First-principles data

1. TaW$_2$ [C2/m, #12], (001) surface plane, film thickness 12.1 Å: GGA-PBEsol γ$_{surf}$ 3.66 J m-2
2. MnPt$_2$Zn$_8$ [Immm, #71], (010) surface plane, film thickness 10.5 Å: HISS (remark: not the ground state; doubtful: it includes the strain energy of another functional's geometry) γ$_{surf}$ 0.82 J m-2